Computed values

formula, symmetry, system, theory, remark, result
4H-silicon carbide, -, "O_i center, 4H polytype, charge state -1, S = 1/2, approximately Cs symmetry", r²SCAN on HSE06 geometries, this charge is never the stable one; probably depends on the cell's size, total spin population on the C atoms 0.31 electrons; total spin population on the O atoms 0.01 electrons; total spin population on the Si atoms 0.68 electrons
quartz (silicon dioxide), P3221, "C_Si–Mg_Si, defect charge -1, electron spin 1/2, point symmetry ~C1", HSE, -, total spin population on the C atoms 0.00 electrons; total spin population on the Mg atoms 0.00 electrons; total spin population on the O atoms 1.00 electrons; total spin population on the Si atoms 0.00 electrons
carbon (C), Fd-3m, "N_C center, q = 0, S = 1/2, approximately C_3v symmetry", DD-PBE0 on HSE06 geometries, -, total spin population on the C atoms 0.82 electrons; total spin population on the N atoms 0.18 electrons
β-silicon nitride, -, "C_Si–O_N, defect charge 0, S = 1/2, N position (3 × Si, d_avg = 1.73 Å), ~Cs point symmetry", DD-PBE0 on HSE06 geometries, -, total spin population on the C atoms 0.64 electrons; total spin population on the N atoms 0.24 electrons; total spin population on the O atoms 0.00 electrons; total spin population on the Si atoms 0.11 electrons
diamond cubic Si, Fd-3m, "Ge on Si's site next to interstitial C, charge -1, spin 1/2, about Cs symmetry", PBEsol on HSE06 geometries, -, total spin population on the C atoms 0.01 electrons; total spin population on the Ge atoms 0.00 electrons; total spin population on the Si atoms 0.99 electrons
B1 magnesia, -, "C_O center, spin-1/2 center with charge +3, near-Cs symmetry", PBEsol on HSE06 geometries, this charge is never the stable one, total spin population on the C atoms 0.57 electrons; total spin population on the Mg atoms 0.12 electrons; total spin population on the O atoms 0.31 electrons
sinoite (disilicon dinitride oxide), -, "C_N–V_O, defect charge 0, electron spin 1/2, point symmetry ~C1", HSE, -, total spin population on the C atoms 0.78 electrons; total spin population on the N atoms 0.11 electrons; total spin population on the O atoms 0.04 electrons; total spin population on the Si atoms 0.07 electrons
hexagonal La2O3, P-3m1, "C on O's site, charge -1, spin 1/2, on the O site with 6 La at a mean 2.73 Å, about D3d symmetry", r²SCAN on HSE06 geometries, -, total spin population on the C atoms 0.79 electrons; total spin population on the La atoms 0.13 electrons; total spin population on the O atoms 0.08 electrons
monoclinic hafnium dioxide, P21/c, "C_O–H_i, defect charge 0, S = 1/2, O position (3 × Hf, d_avg = 2.08 Å), ~C1 point symmetry", r²SCAN on HSE06 geometries, this charge is never the stable one, total spin population on the C atoms 0.68 electrons; total spin population on the H atoms 0.06 electrons; total spin population on the Hf atoms 0.07 electrons; total spin population on the O atoms 0.18 electrons
β-gallia, -, "C_O–F_O, S = 1/2 center of charge 0 and roughly C1 symmetry, on one O site coordinated by 3 Ga at 1.91 Å on average and another by 3 Ga at 1.87 Å on average", DD-PBE0 on HSE06 geometries, this charge is never the stable one, total spin population on the C atoms 0.82 electrons; total spin population on the F atoms 0.01 electrons; total spin population on the Ga atoms 0.03 electrons; total spin population on the O atoms 0.15 electrons
ordered Hf0.5Zr0.5O2, Pc, "C_O–H_i, polar orthorhombic phase, alternating Hf/Zr (001) layers, charge state 0, S = 1/2, O site coordinated by 2 Hf and 1 Zr (average distance 2.11 Å), approximately C1 symmetry", DD-PBE0 on HSE06 geometries, this charge is never the stable one, total spin population on the C atoms 0.65 electrons; total spin population on the H atoms 0.06 electrons; total spin population on the Hf atoms 0.07 electrons; total spin population on the O atoms 0.17 electrons; total spin population on the Zr atoms 0.05 electrons
zinc-blende SiGe, F-43m, "interstitial C, an ordered alloy, charge +1, spin 1/2, about C2v symmetry", HSE, sensitive to the k-mesh, total spin population on the C atoms 0.58 electrons; total spin population on the Ge atoms 0.23 electrons; total spin population on the Si atoms 0.18 electrons